DFT results

| formula | symmetry | system | functional | total energy per atom referenced to zero strain [meV/atom] | average in-plane stress (tensile positive) [GPa] |
|---|---|---|---|---|---|
| Al2NP | P3m1 | +0.75% biaxial strain in the (0001) plane | SevenNet-l3i5 (machine-learned potential) | 1.010 | 1.446 |